Simulation summary

Tl2NbBr6 (C2/m) / DFT (r2SCAN) / a-axis lattice constant: 12.67 Å / unit-cell parameter b: 7.395 Å / unit-cell edge length c: 7.575 Å / calculated density: 5.684 g/cm^3 / average nearest-neighbor distance: 2.748 Å / β (conventional cell): 126.1 deg
tetragonal Co2MnNi9 (P4/mmm) / DFT (r2SCAN) / a-axis lattice constant: 3.512 Å / unit-cell edge length c: 10.54 Å / calculated density: 8.953 g/cm^3 / average nearest-neighbor distance: 2.466 Å